Calculated properties

Q: What does r2SCAN meta-GGA give for a (111̄)-oriented surface of tantalum osmium silicide (Ta₁₁OsSi₂₄) (space group C2, no. 5)?
A: The surface energy per unit area is 1.99 J/m².

Task: estimate the r2SCAN meta-GGA result for the (01-11) surface of PbMg7Zn4O12 (space group P3m1).
Answer: surface energy per unit area 0.54 J/m²

Task: estimate the r2SCAN+rVV10 result for the (10-10) surface of CdBr2 (space group P63mc).
Answer: surface energy per unit area 0.32 J/m²

Task: estimate the r2SCAN meta-GGA result for a (0001)-oriented surface of neodymium gallium telluride (Nd₂Ga₂Te) (space group R3̄m, no. 166).
Answer: surface energy per unit area 1.03 J/m²

Q: What does r2SCAN+U+rVV10 give for a (023)-oriented surface of manganese vanadium oxide (MnV₂O₅) (space group Cmcm, no. 63)?
A: The surface energy per unit area is 0.95 J/m².

Q: What does r2SCAN meta-GGA give for a (110)-oriented surface of SmZrPt₆ intermetallic (space group Fm3̄m, no. 225)?
A: The surface energy per unit area is 1.98 J/m².

Q: What does r2SCAN meta-GGA give for the (001) surface of Sc6MnRu5 (space group Immm)?
A: The surface energy per unit area is 1.89 J/m².

Q: What does r2SCAN meta-GGA give for BaGeTeO₆(112̄2) (space group P6̄c2, no. 188)?
A: The surface energy per unit area is 1.02 J/m².